[harmonic transition-state theory on optB88-vdW//rev-vdW-DF2] reaction Mo(C6H6)2* → Mo(cyclo[CCHCHCHCHCH])(C6H6)* + H* on Mo(110) precovered with 1.7 C6H6 per nm², 1.75 nm² cell (remark: the same calculation in rev-vdW-DF2 missed its lab check on clean surfaces' barriers; any barrier to entering the layer is left out; may be too fast, as any rise to the separated fragments isn't counted): base-10 logarithm of the reaction probability per incident gas molecule at 300 °C, if not blocked by the layer = 0.0
[HSE06 on r2SCAN geometries] low-density amorphous InGaZnO₄ (5.53 g/cm³), In atom (neighbours O at 2.10, 2.11, 2.11, 2.15 and 2.23 Å; nearest metal Zn at 3.03 Å; 5.03 Å from the defect) at an O vacancy (charge +1; the missing O was bonded to 3 In and 1 Ga; nearest metals In at 1.8 Å, Ga at 2.0 Å, In at 2.5 Å, In at 2.6 Å and Zn at 3.2 Å) (remark: not checked against measurements; a learned potential made the glass; this method's Ga and In couplings were 30 to 70% too small in two measured radicals; the isotropic part lacks core polarization; this form is never the stable one in HSE06): ¹¹⁵In isotropic hyperfine coupling constant = 136 MHz, principal ¹¹⁵In hyperfine coupling constant of least magnitude = 133 MHz, principal value of A(¹¹⁵In) with the second-largest magnitude = 133 MHz, largest-magnitude eigenvalue of the In-115 hyperfine matrix = 143 MHz
[ωB97M-V//ωB97X-D3(BJ)] SiCl₂(NCO) + Cl⁻ channel of DEA to gaseous SiCl₃(NCO) (remark: not checked against measurements): minimum energy thermochemically required for the reaction at 0 K = 1.25 eV
[r2SCAN molecular dynamics] amorphous SiO₂ (1.4 free OH nm⁻²), one impact of a neutral 25 eV Ar atom, incident along the normal, aimed at a point 0.1 Å from the middle of the widest gap between the top atoms, on a line that passes 0.78 Å from O 3.4 Å below the top and 1.48 Å from Si 3.7 Å below the top, slab at 0 K, depths below the host's highest atom, negative above it (remark: the total energy wasn't well conserved; one trajectory, not a mean; a learned potential made the glass): kinetic energy carried by the projectile 34.4 fs into the trajectory = 7.74 eV, kinetic energy carried by the projectile 47.3 fs into the trajectory = 3.83 eV, kinetic energy carried by the projectile 137.3 fs into the trajectory = 2.32 eV, kinetic energy carried by the projectile 183.8 fs into the trajectory = 3.84 eV, kinetic energy carried by the projectile 213.8 fs into the trajectory = 3.77 eV, kinetic energy carried by the projectile 258.8 fs into the trajectory = 3.85 eV
[ωB97M-V//ωB97X-D3(BJ)] dissociative electron attachment to gas-phase GeF₂(OH) yielding GeF(OH)⁻ + F (remark: not checked against measurements): minimum energy thermochemically required for the reaction at 0 K = 2.52 eV
[ωB97M-V//PBE0-D3(BJ)] gaseous Fe(C4H6)(CO)3, C4H6: butadiene: ground-state multiplicity = 1
[ωB97X-D3(BJ)] gaseous ZrCl4(NH3)⁺, doublet, cation of: amminetetrachlorozirconium: Hirshfeld charge of the zirconium atom = 0.67 e, lowest Cl Hirshfeld atomic charge = -0.08 e, most positive Hirshfeld charge on a single Cl atom = 0.08 e, Hirshfeld fragment charge of the coordinated ammonia molecule = 0.38 e, Hirshfeld spin density on Zr = 0.01, minimum Hirshfeld atomic spin population ρs(Cl) = 0.00
[scalar-relativistic Hartree-Fock] isolated neutral As–Ta diatomic system, lowest electronic state found, spin-unrestricted (remark: unlike r2SCAN's): net number of unpaired electrons at 1.6 Å = 4, net number of unpaired electrons at 1.8 Å = 2, net number of unpaired electrons at 2 Å = 2
[ωB97M-V//r2SCAN+rVV10] adsorbate-free rutile-type TiO₂(110), etch step *Ti + *OH + HBr(g) → *Ti-Br + H2O(g) (HBr turning OH into H2O; once the site has reacted with 1 HBr), 1.15 nm² cell (remark: not checked against measurements; a better way to the gas may need less; sensitive to the slab's thickness): product desorption energy = 1.99 eV
[r2SCAN+rVV10] (2×1)-reconstructed Si(100) surface with each dimer atom capped by a single H, etch step H2O2(g) → H2O (near the surface, with no covalent bond to it) + O (on the site's own Si and its neighbour Si), with the surface's Si-Si parted (the first reaction of H2O2 near the Si-O back bond of (*O)(*Si)(*SiH)SiH; O inserted in one of its back bonds), 1.18 nm² cell: vibrational zero-point correction to ΔE‡ with respect to the pre-reaction adsorption complex = -0.06 eV, zero-point energy correction to the TS energy with respect to the isolated reactants = -0.01 eV, vibrational zero-point correction to ΔE_ads of the unreacted molecule = 0.05 eV, ΔZPE of reaction, from isolated reactants to product = 0.04 eV
[detailed balance with unit sticking on RPBE//rev-vdW-DF2] HF adsorbed on Si-terminated MnP-type RhSi(011) (axes b < a < c) (remark: the same calculation in rev-vdW-DF2 missed its lab check on binding energies): log10(kd/s⁻¹) for desorption at 200 °C = 12.9, log10(kd/s⁻¹) for desorption at 300 °C = 13.0, log10(kd/s⁻¹) for desorption at 400 °C = 13.0
[harmonic transition-state theory on RPBE//rev-vdW-DF2] reaction AlH2* + CuI* → AlH2I* + Cu* on Cu(111) (remark: close to its periodic image, so may depend on the cell's size; a lower minimum lies just before the saddle): common logarithm of the rate constant of the forward reaction in s⁻¹ per site, at 200 °C and unit coverages = 12.2, common logarithm of the rate constant of the forward reaction in s⁻¹ per site, at 300 °C and unit coverages = 12.2, common logarithm of the rate constant of the forward reaction in s⁻¹ per site, at 400 °C and unit coverages = 12.2
[r2SCAN+rVV10] otherwise clean Si(001)-2×1, with its top layer of Ge, reaction BCl* → B* + Cl* (decomposition of an adsorbed fragment; the group's Cl moves to a surface Ge atom that is three or more bonds from its site) bridging neighbouring atoms of two dimers in one row (Ge and Ge), 2.36 nm² cell (remark: the surface rearranged as it relaxed): d_Cl-Ge (new bond, final state) = 2.21 angstrom
[ωB97M-V//ωB97X-D3(BJ)] dissociative electron attachment to gas-phase MoOFCl yielding MoOF⁻ + Cl (remark: not checked against measurements): minimum energy thermochemically required for the reaction at 0 K = 2.99 eV
[HSE06 on r2SCAN geometries] amorphous oxide of In and Zn in the atomic ratio 1:3, Zn atom (bonded to 4 O; 3.46 Å from the defect) at an O vacancy (charge 0; the missing O was bonded to 2 In and 2 Zn; nearest metals Zn at 1.6 Å, In at 2.0 Å, Zn at 2.2 Å, In at 2.6 Å and Zn at 2.7 Å) (remark: such values missed their lab check; a learned potential made the glass; it may ionize in a larger cell): ⁶⁷Zn quadrupolar coupling constant C_Q = 20.9 MHz
[r2SCAN+rVV10] Ni monomer on Ag(111): shortest distance to an Ag atom at the most stable adsorption site = 2.53 angstrom, had at the global-minimum site (zero at the clean surface's outermost atom) = 1.86 angstrom, net atomic charge from Bader analysis at the most stable site = 0.12 e, magnitude of the Hirshfeld atomic spin population N↑ − N↓ of the adatom at the minimum-energy site = 1.10 Bohr magnetons, hcp versus fcc hollow energy difference, hcp minus fcc = 0.010 eV
[DLPNO-CCSD(T)/CBS//B3LYP-D4 plus ωB97M-V/SMD solvation] aqueous cleavage of the Ge-O bond of GeH3-OH by H2O2 (keeping its O-O bond), 3 further explicit waters, etchant at 1 mol/L, an alternative to the lowest path found, associative path (remark: this method missed its lab check; rough, as a constrained structure stands in for a saddle): effective activation Gibbs energy at 25 °C (maximum rise above the lowest preceding minimum, reactants included) = 112.1 kJ mol⁻¹
[r2SCAN] amorphous 10:1:1 indium-gallium-zinc oxide, O atom (neighbours In at 2.09 Å (which has 5 O), In at 2.10 Å (5 O), In at 2.21 Å (6 O); 2.7 Å from the defect) at an O vacancy holding one H (charge +1; as H on metal; the missing O was bonded to 3 In and 1 Zn; nearest metals In at 2.1 Å, In at 2.2 Å, Zn at 2.4 Å, In at 2.8 Å and In at 3.4 Å) (remark: such values missed their lab check; a learned potential made the glass): ¹⁷O QCC (C_Q) = 1.53 MHz, EFG asymmetry parameter η = 0.27
[HSE06 + one-dimensional multiphonon theory] beta-Si₃N₄, iridium-on-silicon substitution, net spin 0 μB at charge +1 and 1 μB at charge 0 (remark: depends on where the coupling is taken; such values missed their lab check badly, and real capture can be far faster): hole trapping cross-section at room temperature, direct multiphonon mechanism, trap charge 0 before capture = 8.7e-18 cm², hole trapping cross-section at 150 K, direct multiphonon mechanism, trap charge 0 before capture = 7.2e-18 cm², hole trapping cross-section at 450 K, direct multiphonon mechanism, trap charge 0 before capture = 1.3e-17 cm², nonradiative hole capture coefficient at room temperature, direct multiphonon emission, for a centre initially in charge state 0 = 1e-10 cm³/s, Ea(σp) near 300 K, q = 0 before capture = 0.02 eV
[LAK on r2SCAN geometries] amorphous In-Ga-Zn oxide (In:Ga:Zn = 1:4:1), Ga atom (neighbours O at 1.82, 1.86 and 1.94 Å; H at 1.56 Å; nearest metal Ga at 3.02 Å; 1.56 Å from the defect) at an O vacancy holding one H (charge +1; as H on metal; the missing O was bonded to 3 Ga; nearest metals Ga at 1.8 Å, Ga at 2.3 Å, Ga at 2.8 Å, Ga at 3.0 Å and Ga at 3.1 Å) (remark: such values missed their lab check; a learned potential made the glass; the sign means little, as η is near 1): ⁷¹Ga quadrupolar coupling constant C_Q = -25.3 MHz, EFG asymmetry parameter η = 0.93
[RPBE//rev-vdW-DF2] loss of a C atom from CNH₂* to the Si-terminated TaSi₂(101̄2) surface, leaving NH₂* + C* (remark: the surface itself rearranges): reaction barrier measured from the adsorbed reactant = 1.04 eV
[RPBE//rev-vdW-DF2] Ir(acac)(CO)2 adsorbed on Ir(111) precovered with 5.0 O per nm², 1.61 nm² cell, acac: acetylacetonate (remark: the same calculation in rev-vdW-DF2 missed its lab check on clean surfaces): adsorption energy (negative values indicate binding) = -0.30 eV, adsorption energy relative to that on the clean surface (positive = destabilized) = 0.66 eV
[RPBE//r2SCAN+rVV10] bare Co(0001), reaction AcOH → OAc* + H* (by O-H scission; AcOH = acetic acid), 0.84 nm² cell (remark: r2SCAN+rVV10 missed its lab check on barriers): ΔE‡ (from the adsorbed state) = 0.74 eV, apparent activation energy relative to the separated reactants = 0.66 eV
[PBEsol on r2SCAN+rVV10 geometries] 8-formula-unit anatase TiO₂ cell containing 2 Sc_Ti and 1 oxygen vacancy (V_O), lowest arrangement found, stress-free, space group P1, the ideal anatase cell's axes a ≤ b (remark: not checked against measurements; the anatase cell is probably only metastable; the anatase cell is partly reconstructed): average Born effective charge of O along the a axis = -2.64 e, avg. O Born effective charge (BEC, bb component) = -2.48 e, average dynamical effective charge of oxygen in the c direction = -2.60 e
[r2SCAN+rVV10] free-standing (110) film of 16 cation layers cut from zinc blende (F-43m) GaN, indexed on a 4.5 × 4.5 × 4.5 Å cell, bare (remark: not checked against measurements): ⟨M–N⟩ bond length of 3-coordinated surface N atoms = 1.88 angstrom, mean net Bader charge of surface N coordinated to 3 metal atoms = -1.52 e
[r2SCAN] 4H-SiC (P6₃mc), oxygen-on-carbon substitution adjacent to oxygen at an interstitial site, 4H polytype, charge 0, C1 but nearly Cs symmetry: average O–Si distance over 2 neighbors for the second of the defect's two O atoms = 1.616 angstrom, interatomic distance d_O–Si averaged over 2 Si atoms adjacent to one member of the defect's O pair = 1.616 angstrom, net integrated spin magnetization = 0 Bohr magnetons
[r2SCAN+rVV10] 12-formula-unit anatase TiO₂ cell containing 2 Al_Ti and 1 oxygen vacancy (V_O), lowest arrangement found, stress-free, space group C2/m, the ideal anatase cell's axes a ≤ b (remark: this method missed its lab check): soft TO mode frequency for E ∥ a = 164 1/cm, b-axis soft-mode frequency = 132 1/cm, soft-mode frequency ωs in the c direction = 381 1/cm, a-axis soft-mode contribution normalized to the a-axis ionic dielectric constant = 0.18, relative weight of the soft mode in the phonon part of the permittivity (E ∥ b) = 0.22, c-axis soft-mode contribution normalized to the c-axis ionic dielectric constant = 0.55
[transition-state theory on HSE06-D3(BJ)//r2SCAN+rVV10] amorphous HfO2 with 6.7 OH per nm², reaction O-H* + HfCp(NMe2)3 → O-Hf(C5H5)(NMe2)2* + HNMe2 (HfCp(NMe2)3 = (cyclopentadienyl)tris(dimethylamido)hafnium) at a full inhibitor layer of aniline (bound by aniline + OH* → C6H6N* + H2O; 4.2 per nm²), 1.19 nm² cell, gas at 10 Pa (remark: not checked against measurements; a spectator ligand has slipped on or left its metal; a surface atom is drawn up, over an unknown barrier; an unconfirmed saddle; one patch of a glass that a learned potential made; with estimated vibrations): log10 of the net rate per site in s⁻¹ at 150 °C, ignoring competing reactions = -28.1, log10 of the net rate per site in s⁻¹ at 250 °C, ignoring competing reactions = -24.1, log10 of the net rate per site in s⁻¹ at 350 °C, ignoring competing reactions = -21.4
[r2SCAN+rVV10] Mo(C₆H₆)₂ on clean Ru(0001), coverage 0.99 per nm², intact (remark: partly dissociated, with a bond stretched by over 18%; at best metastable, as a reacted form is lower in r2SCAN+rVV10): E_def(surface) = 0.77 eV, energy cost of distorting the adsorbate from its free geometry to its adsorbed geometry = 6.92 eV, interaction energy of the deformed adsorbate and surface = -10.87 eV, Ec^nl contribution to E_ads = -1.40 eV
[DD-r2SCAN] hexagonal GeO₂, germanium–oxygen divacancy, in its lowest form at each charge (remark: not checked against measurements): ΔV_rel (q = +1, EF = EV) = -18.8 Å^3, V_rel (q = +1, EF = CBM) = -11.3 Å^3
[detailed balance with unit sticking on optB88-vdW//rev-vdW-DF2] SiI₂/IrSi(011), Si-terminated, axes b < a < c (remark: the same calculation in rev-vdW-DF2 missed its lab check on binding energies): log10(kd/s⁻¹) for desorption at 200 °C = -16.2, log10(kd/s⁻¹) for desorption at 300 °C = -10.4, log10(kd/s⁻¹) for desorption at 400 °C = -6.3
[ωB97M-V/C-PCM//B3LYP-D4] the aqueous cleavage of the Si-H bond of Si(SiH3)(NH2)(OH)-H (a cluster model of silicon with nitrogen) by HF2⁻, 3 further explicit waters, etchant at 1 mol/L, associative path (remark: this method missed its lab check): relative Gibbs energy of the post-reaction complex (25 °C, separated reactants as zero) = -98.9 kJ mol⁻¹